When a (1 0 0) slab of orthorhombic Fe2Ru (Fmmm) (film thickness 4.3 Å) is calculated with PBE, the electron work function is 3.96 eV. When an atomically thin sheet of NbSSe is calculated with PBE (remark: doubtful), the electron work function is 5.63 eV. When the (001) surface of RuPd2NiGe2 (P-4m2) (13.0 Å film) is calculated with PBEsol, the electron work function is 4.76 eV. When S_Cl in a sheet of zirconium monochloride (ZrCl) (12.5% S-doped) is calculated with PBEsol (remark: doubtful), the electron work function is 4.85 eV. We ran rVV10 on an atomically thin sheet of monoclinic SnTaTe4 (P2/m) (thickness of 2 layers) and found that its electron work function is 5.18 eV. When a (1 1 0) slab of cubic AlAg2Sc (Fm-3m) (film thickness 4.6 Å) is calculated with PBEsol, the electron work function is 3.99 eV. We ran PBE on a (0 1 0) slab of orthorhombic ordered NbAs0.5P0.5 (Imm2) (film thickness 8.5 Å) and found that its electron work function is 4.56 eV. When a (11-20) slab of rhombohedral MoSiC2 (R3m) (film thickness 9.3 Å) is calculated with PBE, the electron work function is 4.58 eV. We ran PBEsol on a (0 0 1) slab of monoclinic ordered CoGe0.5Si0.5 (P21) (film thickness 4.5 Å) and found that its electron work function is 4.69 eV. We ran PBE on a (1 0 0) slab of monoclinic AgAu5 (C2/m) (film thickness 14.3 Å) and found that its electron work function is 5.11 eV. We ran PBE on the (11-20) surface of Zr2CN (R-3m) (4.9 Å film) and found that its electron work function is 3.31 eV. We ran LDA on the (100) surface of B3N2As (C2/m) (16.2 Å film) and found that its electron work function is 5.01 eV.